r²SCAN+rVV10 gives the reaction Ge-O-H* + Zr(NMe2)4 → Ge-O-Zr(NMe2)3* + HNMe2 (next cycle's ligand exchange; following O-H* + GeCl4 → O-GeCl3* + HCl and then O-GeCl3* + H2O → O-GeCl2(OH)* + HCl and then O-GeCl2(OH)* + H2O → O-GeCl(OH)2* + HCl and then O-GeCl(OH)2* + H2O → O-Ge(OH)3* + HCl; the grafted Ge is bonded to one O of the surface) on α-cristobalite SiO2(101) at a hydroxyl coverage of 4.9 nm⁻² (one OH per silanol Si) (1.63 nm² cell) (remark: not checked against measurements) an initial-state adsorption energy ΔE_ads (negative if energetically favourable) of -1.65 eV, a final-state energy with the by-product desorbed, referenced to the isolated reactants of -1.39 eV, a ΔE from infinitely separated reactants to infinitely separated products for the best of the sites tested of -1.58 eV, a ΔE_rxn from separated reactants to products still adsorbed on the surface of -2.02 eV and an energy cost of releasing the product molecule from the surface into the gas phase of 0.62 eV.
HSE06-D3(BJ)//r²SCAN+rVV10 predicts that the reaction Si-H* + Cu(hfac)(vtms) → Si-Cu(vtms)* + Hhfac (ligand exchange on a hydrogen-ended surface; vtms = vinyltrimethylsilane) on H-saturated Si(100)-2×1 (two H per dimer, one on each Si) (1.18 nm² cell) (remark: not checked against measurements) has an initial-state adsorption energy ΔE_ads (negative if energetically favourable) of -0.88 eV, a final-state energy with the by-product desorbed, referenced to the isolated reactants of 0.43 eV, a ΔE from infinitely separated reactants to infinitely separated products for the best of the sites tested of 0.33 eV, a ΔE_rxn from separated reactants to products still adsorbed on the surface of -0.09 eV and an energy cost of releasing the product molecule from the surface into the gas phase of 0.52 eV.